DFT results

Formula; Symmetry; System; Functional; Remark; Result
anatase TiO2; I41/amd; Bi on Ti's site; r2SCAN meta-GGA; -; "closest bismuth–oxygen distance, charge state +1 2.04 Å; Bi displacement from the ideal lattice site, charge state +1 0.00 Å"
cubic Y₂O₃; Ia3̄, No. 206; Bi dopant on an Y site (Bi_Y), on the 8a site with 6 O neighbours at a mean 2.28 Å; HSE06 hybrid DFT; -; "closest bismuth–oxygen distance, charge state +2 2.11 Å; Bi displacement from the ideal lattice site, charge state +2 0.00 Å; closest bismuth–oxygen distance, charge state 0 2.36 Å; Bi displacement from the ideal lattice site, charge state 0 0.00 Å; closest bismuth–oxygen distance, charge state -2 2.33 Å; Bi displacement from the ideal lattice site, charge state -2 0.75 Å"
tetragonal HfO₂; -; Bi dopant on a Hf site (Bi_Hf); HSE06 hybrid DFT; -; "closest bismuth–oxygen distance, charge state +1 2.04 Å; Bi displacement from the ideal lattice site, charge state +1 0.00 Å; closest bismuth–oxygen distance, charge state -1 2.30 Å; Bi displacement from the ideal lattice site, charge state -1 0.00 Å"
monoclinic ZrO2; P21/c; Bi on Zr's site; HSE06 hybrid DFT; -; "closest bismuth–oxygen distance, charge state +1 2.06 Å; Bi displacement from the ideal lattice site, charge state +1 0.04 Å; closest bismuth–oxygen distance, charge state -1 2.17 Å; Bi displacement from the ideal lattice site, charge state -1 0.08 Å"
β-Ga₂O₃; -; Bi dopant on a Ga site (Bi_Ga), on the 4i site with 6 O neighbours at a mean 2.00 Å; r2SCAN meta-GGA; -; "closest bismuth–oxygen distance, charge state +2 2.07 Å; Bi displacement from the ideal lattice site, charge state +2 0.04 Å; closest bismuth–oxygen distance, charge state +1 2.16 Å; Bi displacement from the ideal lattice site, charge state +1 0.13 Å; closest bismuth–oxygen distance, charge state 0 2.23 Å; Bi displacement from the ideal lattice site, charge state 0 0.19 Å"
zircon (ZrSiO₄); -; Bi dopant on a Zr site (Bi_Zr); r2SCAN meta-GGA; -; "closest bismuth–oxygen distance, charge state +1 2.14 Å; Bi displacement from the ideal lattice site, charge state +1 0.00 Å; closest bismuth–oxygen distance, charge state 0 2.21 Å; Bi displacement from the ideal lattice site, charge state 0 0.00 Å; closest bismuth–oxygen distance, charge state -1 2.26 Å; Bi displacement from the ideal lattice site, charge state -1 0.00 Å"
hexagonal La₂O₃; P3̄m1, No. 164; Bi dopant on a La site (Bi_La); DD-RSH-CAM; this charge state isn't settled; "closest bismuth–oxygen distance, charge state +2 2.10 Å; Bi displacement from the ideal lattice site, charge state +2 0.24 Å; closest bismuth–oxygen distance, charge state 0 2.13 Å; Bi displacement from the ideal lattice site, charge state 0 0.16 Å; closest bismuth–oxygen distance, charge state -3 2.21 Å; Bi displacement from the ideal lattice site, charge state -3 0.55 Å"